First-principles data

According to r2SCAN+rVV10, Tl4YNp3S8 [R-3m] has a mean Tl Bader volume of 30.1 Å^3, a mean Y Bader volume of 14.7 Å^3, a mean Np Bader volume of 20.9 Å^3 and a mean S Bader volume of 28.8 Å^3.